monoclinic Sr₂NbN₃ (C2/c, no. 15) (+1% (001) biaxial strain) was studied in PBEsol, where its calculated smallest direct gap equals 2.353 eV.